{"compound": "cubic MnCr2V", "space_group": "F-43m", "method": "SevenNet-l3i5 (machine-learned potential)", "compression modulus [GPa]": 263}
{"compound": "cubic AlIrTcTa", "space_group": "F-43m", "system": "(110)-oriented surface, 10.9 Å thin film", "method": "hybrid DFT (HSE06)", "remark": "doubtful: it includes the strain energy of another functional's geometry", "surface energy σ [J/m²]": 3.2}
{"compound": "rhombohedral BiSc6O12", "space_group": "R-3", "method": "HISS", "N(E) within ~0.4 eV of E_F [states/eV per atom]": 0.430}
{"compound": "monoclinic Bi2KRbO4", "space_group": "C2", "system": "(100)-oriented surface, 9.8 Å thin film", "method": "hybrid DFT (HSE06)", "calculated minimum direct band gap [eV]": 3.204}